{"compound": "Ru-for-Sc substitution at the Al3Sc(111)‖w-AlN(000-1) (N-terminated) coincidence interface", "system": "one solute per 1.16 nm² of interface, lattice-matched at 4:13 surface cells with a 13.9° twist, mismatch strain of 3.2% and 3.2% taken up by AlN", "method": "DFT-PBEsol", "remark": "the same calculation in r2SCAN missed its lab check; an idealized interface, with no sites tried inside the AlN; the fracture surfaces are metastable; the conductor would break within itself first; includes a transfer of charge that parted faces wouldn't have", "effect of solute on work of separation, per solute atom, Rice-Wang (positive = cohesion-enhancing, negative = embrittling), AlN-side fracture surface carrying the solute [eV]": 1.50}
{"compound": "Ta on an interfacial Si site (coincidence interface, Si-terminated CoSi2(111) / N-terminated WC-type TaN(0001))", "system": "one solute per 0.86 nm² of interface, lattice-matched at 7:12 surface cells with a 10.9° twist, mismatch strain of -2.2% and -2.2% taken up by TaN", "method": "RPBE", "remark": "the same calculation in r2SCAN missed its lab check; an idealized interface, with no sites tried inside the TaN; a lower structure may exist; the clean interface may be only metastable; the conductor would break within itself first; the fracture surfaces are metastable", "effect of solute on work of separation, per solute atom, Rice-Wang (positive = cohesion-enhancing, negative = embrittling), CoSi2-side fracture surface carrying the solute [eV]": 1.20}
{"compound": "S-for-Al substitution at the NiAl(110)‖w-AlN(000-1) (N-terminated) coincidence interface", "system": "one solute per 0.93 nm² of interface, lattice-matched at 8:11 surface cells with a 12.4° twist, mismatch strain of 3.7% and -2.7% taken up by AlN", "method": "DFT-PBEsol", "remark": "the same calculation in r2SCAN missed its lab check; an idealized interface, with no sites tried inside the AlN; a lower, rearranged form isn't counted; the conductor would break within itself first", "effect of solute on work of separation, per solute atom, Rice-Wang (positive = cohesion-enhancing, negative = embrittling), NiAl-side fracture surface carrying the solute [eV]": -1.20}
{"compound": "Y at the Σ7 (321)[-111] symmetric tilt grain boundary in bcc Mo", "system": "one solute atom per 0.93 nm²", "method": "DFT-PBEsol", "remark": "only its sign in r2SCAN was checked against measurements", "effect of solute on work of separation, per solute atom, Rice-Wang (positive = cohesion-enhancing, negative = embrittling), ground-state solute site on either fracture surface [eV]": -1.31}
{"compound": "Co replacing Si at the coincidence heterointerface of the tetragonal polymorph of MoSi2, (110) face, and the Ti-terminated (111) face of TiN", "system": "one solute per 0.71 nm² of interface, lattice-matched at 4:9 surface cells with a 0.1° twist, mismatch strain of 0.9% and 0.6% taken up by TiN", "method": "RPBE", "remark": "the same calculation in r2SCAN missed its lab check; an idealized interface, with no sites tried inside the TiN; the conductor would break within itself first", "effect of solute on work of separation, per solute atom, Rice-Wang (positive = cohesion-enhancing, negative = embrittling), TiN-side fracture surface carrying the solute [eV]": 0.54}
{"compound": "ruthenium at the Σ9 (221)[1-10] symmetric tilt grain boundary in fcc rhodium", "system": "A = 0.87 nm² per solute", "method": "RPBE", "remark": "only its sign in r2SCAN was checked against measurements", "effect of solute on work of separation, per solute atom, Rice-Wang (positive = cohesion-enhancing, negative = embrittling), ground-state solute site on either fracture surface [eV]": -0.05}
{"compound": "Nb at the Mo/TaN coincidence phase boundary, (110) plane of Mo against the N-terminated (0001) plane of WC-type TaN", "system": "one solute per 1.05 nm² of interface, lattice-matched at 15:14 surface cells with a 0.4° twist, mismatch strain of 1.4% and -0.7% taken up by TaN", "method": "DFT (r2SCAN)", "remark": "this method missed its lab check; an idealized interface, with no sites tried inside the TaN; the fracture surfaces are metastable", "effect of solute on work of separation, per solute atom, Rice-Wang (positive = cohesion-enhancing, negative = embrittling), TaN-side fracture surface carrying the solute [eV]": -1.72, "ΔW_sep/A, solute on the TaN fracture surface [J/m^2]": -0.26}
{"compound": "W substituting for Ni at the Σ5 (210)[001] symmetric tilt grain boundary in NiAl with the CsCl structure", "system": "A = 0.73 nm² per solute", "method": "RPBE", "remark": "not checked against measurements", "ΔW_sep per solute atom (Rice-Wang), as-cleaved solute site, negative for embrittlement [eV]": 0.34}
{"compound": "Zn at the Σ7 (111) twist grain boundary in fcc Cu", "system": "one solute atom per 1.16 nm²", "method": "RPBE", "remark": "only its sign in r2SCAN was checked against measurements", "effect of solute on work of separation, per solute atom, Rice-Wang (positive = cohesion-enhancing, negative = embrittling), ground-state solute site on either fracture surface [eV]": -0.16}
{"compound": "Rh(111)/bcc Ta(110) CSL heterointerface containing Ti", "system": "1 solute per 0.75 nm², 6:5 surface unit cell match, twist angle 19.5°, Ta strain -0.4% and -2.4%", "method": "DFT-PBEsol", "remark": "the same calculation in r2SCAN missed its lab check; an idealized interface, with no sites tried inside the Ta; the conductor would break within itself first", "Rice-Wang ΔW_sep per solute, solute retained on the cleaved Ta surface (< 0 embrittling) [eV]": 3.11}
{"compound": "Sn at the Ir(111)/TiN(111) coincidence interface with Ti-terminated TiN", "system": "one solute per 1.02 nm² of interface, lattice-matched at 16:13 surface cells with a 13.9° twist, mismatch strain of 0.8% and 0.8% taken up by TiN", "method": "DFT (r2SCAN)", "remark": "this method missed its lab check; an idealized interface, with no sites tried inside the TiN; the conductor would break within itself first", "effect of solute on work of separation, per solute atom, Rice-Wang (positive = cohesion-enhancing, negative = embrittling), TiN-side fracture surface carrying the solute [eV]": -1.13, "ΔW_sep/A, solute on the TiN fracture surface [J/m^2]": -0.18}
{"compound": "S at the coincidence boundary between Ru (0001) and WC-prototype TaN (0001) terminated by Ta", "system": "one solute per 1.01 nm² of interface, lattice-matched at 16:13 surface cells with a 13.9° twist, mismatch strain of 2.2% and 2.2% taken up by TaN", "method": "DFT (r2SCAN)", "remark": "this method missed its lab check; an idealized interface, with no sites tried inside the TaN; the host has moments that may be an artifact; the conductor would break within itself first", "Rice-Wang ΔW_sep per solute, solute retained on the cleaved Ru surface (< 0 embrittling) [eV]": -2.98, "Δ(2γ_int), solute on the Ru fracture surface [J/m^2]": -0.47}
{"compound": "Ti substituting for Al at the coincidence interface of Al-terminated θ-CuAl2(001) with two sheets of graphene", "system": "one solute atom per 1.08 nm², matched at 3:20 surface cells, rotated by 15°, graphene strained by 3.5% and -0.4%", "method": "RPBE+D4", "remark": "the same calculation in r2SCAN missed its lab check; an idealized interface, with no sites tried inside the graphene; its dispersion energy is unsure; its electronic state is unsure", "effect of solute on work of separation, per solute atom, Rice-Wang (positive = cohesion-enhancing, negative = embrittling), CuAl2-side fracture surface carrying the solute [eV]": 0.00}
{"compound": "Zr at the Σ3 (112)[1-10] symmetric tilt grain boundary in bcc W", "system": "one solute atom per 0.74 nm²", "method": "RPBE", "remark": "only its sign in r2SCAN was checked against measurements", "effect of solute on work of separation, per solute atom, Rice-Wang (positive = cohesion-enhancing, negative = embrittling), ground-state solute site on either fracture surface [eV]": -1.29}
{"compound": "Mn substituting for Si at the (101) twin boundary in MnP-type NiSi", "system": "one solute atom per 1.01 nm²", "method": "DFT-PBEsol", "remark": "not checked against measurements; the fracture surfaces are metastable", "effect of solute on work of separation, per solute atom, Rice-Wang (positive = cohesion-enhancing, negative = embrittling), ground-state solute site on either fracture surface [eV]": 0.20}
{"compound": "Mo-for-Si substitution at the (211) twin boundary in C11b WSi2", "system": "A = 0.85 nm² per solute", "method": "RPBE", "remark": "not checked against measurements", "ΔW_sep per solute atom (Rice-Wang), as-cleaved solute site, negative for embrittlement [eV]": 0.51}